Compound; Space group; Case; Theory; Remark; Result
rock-salt CsH; -; conduction electrons; HSE06+SOC; -; "Seebeck coefficient at 600 K (doping 1e+18 per cm³) -603 μV/K; Seebeck coefficient at 600 K (doping 1e+19 per cm³) -405 μV/K; Seebeck coefficient at 600 K (doping 1e+20 per cm³) -215 μV/K; Seebeck coefficient at 600 K (doping 1e+21 per cm³) -70 μV/K"
ordered Ga0.25Al0.75N; Pmn2_1, No. 31; conduction electrons; HSE06+SOC; -; "Seebeck coefficient at 600 K (doping 1e+18 per cm³) -426 μV/K; Seebeck coefficient at 600 K (doping 1e+19 per cm³) -234 μV/K; Seebeck coefficient at 600 K (doping 1e+20 per cm³) -82 μV/K"
La2PdS3; C2/c, No. 15; conduction electrons; HSE06+SOC; -; "Seebeck coefficient at 600 K (doping 1e+18 per cm³) -453 μV/K; Seebeck coefficient at 600 K (doping 1e+19 per cm³) -260 μV/K; Seebeck coefficient at 600 K (doping 1e+20 per cm³) -100 μV/K"
Rb2Cr2O7; C2/c; holes; r2SCAN+SOC; The holes are so heavy that they may hop rather than move in bands, which the calculation assumes; "Seebeck coefficient at 600 K (doping 1e+18 per cm³) 849 μV/K; Seebeck coefficient at 600 K (doping 1e+19 per cm³) 651 μV/K; Seebeck coefficient at 600 K (doping 1e+20 per cm³) 452 μV/K; Seebeck coefficient at 600 K (doping 1e+21 per cm³) 253 μV/K"
SrMg2Bi2; P-3m1, No. 164; mobile holes (h⁺); r2SCAN+SOC; The undoped crystal's own electrons and holes change the coefficient by 10 μV/K or more up to 10¹⁸ per cm³ at 600 K and up to 10¹⁹ at 900 K, and the second set's often at heavier doping and lower temperature too. Those values hang on the gap, and on giving electrons and holes the same relaxation time. r2SCAN usually makes a gap too narrow. HSE06 gives these bands a gap of 0.50 eV; "Seebeck coefficient at 600 K (doping 1e+18 per cm³) 462 μV/K; Seebeck coefficient at 600 K (doping 1e+19 per cm³) 290 μV/K; Seebeck coefficient at 600 K (doping 1e+20 per cm³) 121 μV/K"
LaWBO6; P2_1, No. 4; mobile holes (h⁺); r2SCAN+SOC; -; "Seebeck coefficient at 600 K (doping 1e+18 per cm³) 824 μV/K; Seebeck coefficient at 600 K (doping 1e+19 per cm³) 625 μV/K; Seebeck coefficient at 600 K (doping 1e+20 per cm³) 427 μV/K; Seebeck coefficient at 600 K (doping 1e+21 per cm³) 233 μV/K"
Ba2YTaO6; I4/m; electrons; HSE06+SOC; -; "Seebeck coefficient at 600 K (doping 1e+18 per cm³) -672 μV/K; Seebeck coefficient at 600 K (doping 1e+19 per cm³) -474 μV/K; Seebeck coefficient at 600 K (doping 1e+20 per cm³) -284 μV/K; Seebeck coefficient at 600 K (doping 1e+21 per cm³) -123 μV/K"
K2ZrSi3O9; P63/m; electrons; HSE06+SOC; -; "Seebeck coefficient at 600 K (doping 1e+18 per cm³) -515 μV/K; Seebeck coefficient at 600 K (doping 1e+19 per cm³) -319 μV/K; Seebeck coefficient at 600 K (doping 1e+20 per cm³) -148 μV/K; Seebeck coefficient at 600 K (doping 1e+21 per cm³) -87 μV/K"
CuHg2AlS4; I-4, No. 82; conduction electrons; HSE06+SOC; -; "Seebeck coefficient at 600 K (doping 1e+18 per cm³) -356 μV/K; Seebeck coefficient at 600 K (doping 1e+19 per cm³) -173 μV/K; Seebeck coefficient at 600 K (doping 1e+20 per cm³) -56 μV/K"
Sn(SeO3)2; P21/c; holes; HSE06+SOC; -; "Seebeck coefficient at 600 K (doping 1e+18 per cm³) 717 μV/K; Seebeck coefficient at 600 K (doping 1e+19 per cm³) 519 μV/K; Seebeck coefficient at 600 K (doping 1e+20 per cm³) 321 μV/K; Seebeck coefficient at 600 K (doping 1e+21 per cm³) 134 μV/K"
β-PbO2; P42/mnm; electrons; r2SCAN+SOC; The undoped crystal's own electrons and holes change the coefficient by 10 μV/K or more up to 10²⁰ per cm³ at 300 K, up to 10²⁰ at 600 K and up to 10²⁰ at 900 K, and the second set's often at heavier doping and lower temperature too. Those values hang on the overlap, and on giving electrons and holes the same relaxation time. r2SCAN can close a real gap. HSE06 gives these bands a gap of 0.07 eV; "Seebeck coefficient at 600 K (doping 1e+18 per cm³) -22 μV/K; Seebeck coefficient at 600 K (doping 1e+19 per cm³) -24 μV/K; Seebeck coefficient at 600 K (doping 1e+20 per cm³) -37 μV/K"
CaZnSn; P6_3/mmc, No. 194; mobile holes (h⁺); r2SCAN+SOC; The undoped crystal's own electrons and holes change the coefficient by 10 μV/K or more up to 10²⁰ per cm³ at 300 K, up to 10²⁰ at 600 K and up to 10²⁰ at 900 K, and the second set's often at heavier doping and lower temperature too. Those values, of which some even have their sign reversed, hang on the overlap, and on giving electrons and holes the same relaxation time. r2SCAN can close a real gap. HSE06 gives these bands no gap; "Seebeck coefficient at 600 K (doping 1e+18 per cm³) -52 μV/K; Seebeck coefficient at 600 K (doping 1e+19 per cm³) -51 μV/K; Seebeck coefficient at 600 K (doping 1e+20 per cm³) -39 μV/K; Seebeck coefficient at 600 K (doping 1e+21 per cm³) 47 μV/K"
AgBiCr2O8; I-4, No. 82; mobile holes (h⁺); HSE06+SOC; The holes are so heavy that they may hop rather than move in bands, which the calculation assumes; "Seebeck coefficient at 600 K (doping 1e+18 per cm³) 820 μV/K; Seebeck coefficient at 600 K (doping 1e+19 per cm³) 622 μV/K; Seebeck coefficient at 600 K (doping 1e+20 per cm³) 423 μV/K; Seebeck coefficient at 600 K (doping 1e+21 per cm³) 226 μV/K"
Heusler Ru2VGa; -; conduction electrons; r2SCAN+SOC; The undoped crystal's own electrons and holes change the coefficient by 10 μV/K or more up to 10²¹ per cm³ at 300 K, up to 10²¹ at 600 K and up to 10²¹ at 900 K, and the second set's often at heavier doping and lower temperature too. Those values, of which some even have their sign reversed, hang on the overlap, and on giving electrons and holes the same relaxation time. HSE06 gives these bands no gap; "Seebeck coefficient at 600 K (doping 1e+18 per cm³) 2 μV/K; Seebeck coefficient at 600 K (doping 1e+19 per cm³) 2 μV/K; Seebeck coefficient at 600 K (doping 1e+20 per cm³) 1 μV/K; Seebeck coefficient at 600 K (doping 1e+21 per cm³) -4 μV/K"
Ba3HfSn2O9; P-3m1, No. 164; mobile holes (h⁺); HSE06+SOC; -; "Seebeck coefficient at 600 K (doping 1e+18 per cm³) 797 μV/K; Seebeck coefficient at 600 K (doping 1e+19 per cm³) 598 μV/K; Seebeck coefficient at 600 K (doping 1e+20 per cm³) 400 μV/K; Seebeck coefficient at 600 K (doping 1e+21 per cm³) 203 μV/K"
Tl2HgSnSe4; I-42m, No. 121; mobile holes (h⁺); HSE06+SOC; -; "Seebeck coefficient at 600 K (doping 1e+18 per cm³) 499 μV/K; Seebeck coefficient at 600 K (doping 1e+19 per cm³) 303 μV/K; Seebeck coefficient at 600 K (doping 1e+20 per cm³) 127 μV/K"